When Cd substituting for Al (next to 6 Al and 6 W) in Ti2W2AlC3 (space group P-6m2) (12.5% Cd) is calculated with r2SCAN meta-GGA, the lattice parameter along the a axis is 3.056 angstrom, the cell parameter along the c axis is 23.72 angstrom, the ⟨d⟩ from the doped site to its 12 NNs is 2.995 angstrom and the lattice volume change on a per-atom basis is 0.600 %.
We ran r2SCAN meta-GGA on Mg_Zn in pyrite-type zinc dioxide (substitution level 1/16) and found that its ΔE_sub is -2.97 eV.